Compound & Case & Theory & Distance between the slab's top and bottom atomic planes, not counting H [Å] & Smallest separation between two non-hydrogen atoms [Å] \\
\hline
lonsdaleite Ge (0001) & H-passivated thin film, t = 13.4 Å & PBE & 10.75 & 2.476 \\
zinc blende SnGe (110) & H-passivated thin film, t = 11.0 Å & PBE & 8.679 & 2.661 \\
zinc blende SiGe (110) & H-passivated thin film, t = 11.8 Å & PBEsol & 9.734 & 2.382 \\